KTa$_2$Se$_4$ (space group Imm2) by r2SCAN with spin-orbit coupling -> Fermi-surface-averaged spin splitting in r²SCAN 155 meV
Ag$_3$AuI$_4$ (space group P-43m) by hybrid DFT (HSE06) -> theoretical E$_g$^dir 1.97 eV
Cs$_{12}$Zr$_6$AsF$_{33}$ (space group P1) by DFT (r2SCAN) -> density 4.35 g/cc, formation energy with respect to competing phases 25 meV per atom, cohesion energy 4.96 eV per atom
Li$_3$BiS$_3$ (space group Pmn2$_1$) by r2SCAN+rVV10 -> net spin moment 0.00 μ_B/atom
UV2O8 (space group Pmmn) by DFT (r2SCAN) -> ΔE$_f$ -2.71 eV per atom
GdReH$_9$ (space group P-6m2) by DFT (r2SCAN) -> largest atomic magnetic moment 6.98 μ_B, J$_s$ 0.00 T, magnitude of the spin polarization at the Fermi level 0.0 %, energy gain of the FM state over the most stable alternative spin configuration -5 meV per magnetic atom
K$_2$MgF$_4$ (space group I4/mmm) by DFT (r2SCAN) -> density 2.88 g/cc, formation energy with respect to competing phases -3 meV per atom, cohesion energy 4.39 eV per atom [observed: density 2.88 g/cm³ (pycnometry)]
CuBeSe$_2$ (space group P-4m2) by DFT (r2SCAN) -> theoretical energy gap 0.00 eV
KNaAl$_2$S$_4$ (space group I-4) by r2SCAN+rVV10 -> maximum electromechanical coupling coefficient k_t² 8.7 %, highest longitudinal piezoelectric stress constant 0.62 C/m2, max. clamped-film piezoelectric constant e31,f 1.47 C/m2, maximum energy harvesting figure of merit e$_{31}$,f²/ε 23.0 GPa, hydrostatic piezoelectric strain constant 0.0 pC/N, k²_max (thickness-shear mode) 36.2 %
Ir$_2$BeB$_2$ (space group I4/mmm) by DFT (r2SCAN) -> ΔE$_f$ -0.46 eV per atom
Na$_2$TiOBr$_4$ (space group Imm2) by hybrid DFT (HSE06) -> theoretical energy gap 3.25 eV
KTlO (space group C2/m) by r2SCAN+rVV10 -> ΔE$_f$ -1.13 eV per atom